Computed values

Task: estimate the TASK result for a P vacancy decorated with O near the Al2O3 on In-terminated InP(001) interface (2.0 Å below interface 1 on the InP side, top Al2O3/cation-terminated InP(001) interface) (remark: one site in one model; a metastable level in HSE06; includes a wider rearrangement of the stack; the same calculation in HSE06 missed its lab check).
Answer: energy of the +1/0 transition level relative to the valence-band edge of InP 1.21 eV and energy of the 0/-1 transition level relative to the valence-band edge of InP 0.74 eV